DFT results

hexagonal Hf$_{2}$CAs (No. 194), constrained to the Hf$_{2}$CSb lattice
functional: HSE
bulk elastic modulus: 106 GPa

CaLaAgSSe2 (Cmcm)
functional: HSE
calculated bandgap: 2.1 eV

hexagonal GaInS$_{3}$ (No. 169), uniaxial [0001] strain of -4.5%, laterally clamped
functional: GGA-PBEsol
average electron effective mass: 0.21 m₀

orthorhombic ordered BaHf$_{0.75}$Ti$_{0.25}$O$_{3}$ (No. 38)
functional: r²SCAN
E$_{f}$: -3.7 eV/atom

rhombohedral Y$_{3}$SbO$_{6}$ (No. 148)
functional: r²SCAN
C$_{33}$: 198.3 GPa
C$_{44}$: 53.82 GPa
Poisson's ratio (Hill): 0.328
v$_{L}$ (polycrystal): 6.413 km s⁻¹
polycrystalline transverse sound velocity: 3.247 km s⁻¹
elastic-constant Debye temperature T$_{D}$: 437.7 K

monoclinic Hf$_{2}$In$_{2}$O$_{7}$ (No. 12)
functional: HSE
ρ$_{calc}$: 6.984 g/cm³
mean nearest-neighbor separation: 1.988 Å
length of lattice vector a: 6.752 Å
cell length b: 9.107 Å
unit-cell edge length c: 5.492 Å
angle β between the conventional lattice vectors a and c: 100.3 degrees

AlGaB4 (Immm)
functional: r²SCAN
length of lattice vector a: 3.026 Å
cell length b: 5.242 Å
unit-cell edge length c: 6.749 Å
ρ$_{calc}$: 4.341 g/cm³
mean nearest-neighbor separation: 1.968 Å

monoclinic Ga$_{2}$ZnRh$_{2}$La$_{3}$ (No. 8)
functional: HSE12s
remark: doubtful: it includes the strain energy of another functional's geometry
relative energy E$_{rel}$ (reference: Amm2 ordering): 0.062 meV/atom

W₂TiMoS₈ (P3m1), under biaxial strain of +1.6% in the (0001) plane
functional: r2SCAN+rVV10
strain component in the direction normal to (0001): -0.575 %

tetragonal MgFeHf$_{2}$ (No. 123)
functional: PET-OMat-S (machine-learned potential)
remark: without LO-TO splitting
highest optical phonon frequency at Γ: 207 1/cm

Mg2RhAl (P63/mmc)
functional: DFT-LDA
remark: doubtful: it includes the strain energy of another functional's geometry
E$_{f}$: -0.5 eV/atom

orthorhombic Pt$_{4}$ScMgGe$_{2}$ (No. 38)
functional: GGA-PBEsol
average DOS within approximately ±0.2 eV of the Fermi level: 0.311 states/eV per atom

orthorhombic PtY$_{3}$ (No. 63), at a pressure of 6 GPa
functional: GGA-PBEsol
average DOS within approximately ±0.2 eV of the Fermi level: 1.074 states/eV per atom

Zn2Cd2SSeTe2 (Amm2), -2.4% biaxial strain in the (001) plane
functional: HSE06@PBE
calculated bandgap: 1.3 eV

cubic Al$_{2}$CoRh (No. 225)
functional: r²SCAN
bulk elastic modulus: 205 GPa

tetragonal ZnCuLaGe$_{2}$ (No. 119)
functional: vdW-DF-C09
wavenumber of the lowest-lying optical phonon at the Brillouin zone centre (negative if imaginary): -35.90 1/cm

monoclinic NbTaO$_{5}$ (No. 6), (001) plane strained biaxially by +1.6%
functional: GGA-PBEsol
calculated E$_{g}$^dir: 2.093 eV

orthorhombic SnFeAg$_{2}$S$_{4}$ (No. 42), (001) plane strained biaxially by -1%
functional: GGA-PBEsol
length of lattice vector a: 7.681 Å
cell length b: 7.682 Å
unit-cell edge length c: 11.75 Å
ρ$_{calc}$: 4.968 g/cm³
mean nearest-neighbor separation: 2.332 Å
distance from iron to the closest atom in its first coordination shell: 2.242 Å
experiment: unstrained SnFeAg2S4 (hocartite, tetragonal, I-42m): density 4.77 g/cm³

monoclinic In$_{4}$Au$_{5}$Ni (No. 12)
functional: GGA-PBEsol
average DOS within approximately ±0.2 eV of the Fermi level: 0.423 states/eV per atom

tetragonal CdRb$_{2}$GeSe$_{4}$ (No. 82), shear strain of +3% between the [100] and [001] directions
functional: r2SCAN0
calculated E$_{g}$^dir: 3.383 eV

VPt2Al4 (R-3m)
functional: r²SCAN
remark: not the ground state
average DOS within approximately ±0.4 eV of the Fermi level: 0.393 states/eV per atom
G$_{H}$: 85.97 GPa
Young's modulus E in the Hill approximation: 218.6 GPa
C$_{11}$: 293.2 GPa
C$_{12}$: 109.5 GPa
C$_{13}$: 83.09 GPa

Fe9Co2Ni (P4/mmm)
functional: DFT-LDA
magnetic moment: 2.2 Bohr magnetons per atom

hexagonal Al$_{4}$Pd$_{2}$Sc$_{3}$ (No. 174)
functional: r²SCAN
V/N: 18 Å^3/atom

triclinic C$_{6}$Al$_{2}$Cl$_{10}$N$_{2}$S$_{4}$ (No. 2)
functional: DFT-LDA
harmonic average of the effective mass of holes over crystal directions: 2.334 m₀

Zn3SeTe2 (C222)
functional: Stillinger-Weber (force field)
remark: doubtful: it relaxed to a cell whose proportions differ from the given one's by over 8%
V/N: 25 Å^3/atom

tetragonal CaHF (No. 93)
functional: WC
absorption edge at α = 10 μm⁻¹: 3.689 eV
R(589 nm): 8.728 %
refractive index at a wavelength of 589 nm: 1.839
extinction coefficient κ (λ = 589 nm): 0.000
refractive index at a wavelength of 193 nm: 1.668
extinction coefficient κ (λ = 193 nm): 1.051

cubic antiperovskite Ca$_{3}$GeO (No. 221), (001) plane strained biaxially by +2%
functional: HSE12s
absorption edge at α = 10 μm⁻¹: 1.198 eV
R(589 nm): 34.70 %
refractive index at a wavelength of 589 nm: 3.368
extinction coefficient κ (λ = 589 nm): 1.245
refractive index at a wavelength of 193 nm: 1.172
extinction coefficient κ (λ = 193 nm): 1.452

cubic Cu$_{3}$Mn (No. 221)
functional: WC
remark: not the ground state
average DOS within approximately ±0.2 eV of the Fermi level: 0.726 states/eV per atom
average Fermi velocity: 3.210 10⁵ m/s
spin polarization near the Fermi level: -70.16 %
maximum atom-resolved spin moment: 3.476 μ_B

1T-HfSe$_{2}$ (No. 164), uniaxial [1$\bar{1}$00] strain of +1.5%
functional: HLE17
harmonic average of the effective mass of holes over crystal directions: 0.317 m₀

monoclinic Sn$_{3}$GaPt$_{2}$Ca$_{2}$ (No. 8)
functional: r²SCAN
average DOS within approximately ±0.2 eV of the Fermi level: 0.302 states/eV per atom

tetragonal WTiCs$_{2}$N$_{4}$ (No. 82)
functional: HSE
V/N: 20 Å^3/atom

tetragonal Ga$_{4}$AgPd$_{3}$Ca$_{2}$ (No. 115)
functional: GGA-PBEsol
V/N: 19 Å^3/atom